Computed values

Formula, Space group, System, Method, Remark, Result
barium copper oxide BaCu3O4, "Cmmm, #65", "uniaxial strain ∥ [001]: +4.5%, transverse dimensions constant", r2SCAN meta-GGA, doubtful: two programs disagree under PBEsol, minimum distance from Cu to its nearest neighbors 1.921 angstrom
Cu4Ca2Te3Se, "Cm, #8", -, HSE06 hybrid DFT, -, minimum distance from Cu to its nearest neighbors 2.499 angstrom; longest center-to-vertex distance in the Cu coordination polyhedron 2.939 angstrom